Computed values

RuZr₆Si₂ (P6̄2m), (202̄1) facet; DFT (r2SCAN); surface energy per unit area: 1.83 J m-2
SiNOF₅ (P1), (101̄) facet; r2SCAN+rVV10; surface energy per unit area: 0.19 J m-2
Au₅CuZr₃ (I4mm), (112) facet; DFT (r2SCAN); surface energy per unit area: 1.41 J m-2
PbPdTi (Fmm2), (131) facet; DFT (r2SCAN) (remark: may be polar); surface energy per unit area: 1.32 J m-2
Rh₃Ru (R3̄m), (101̄7) facet; DFT (PBEsol); surface energy per unit area: 2.77 J m-2
MnGeO₄ (P2/c), (111) facet; DFT (r2SCAN); surface energy per unit area: 1.26 J m-2
MgSb2S4 (Pnma), (101) surface; r2SCAN+rVV10; surface energy per unit area: 0.45 J m-2
SnCu₅Th (Pnma), (110) facet; r2SCAN+rVV10; surface energy per unit area: 1.66 J m-2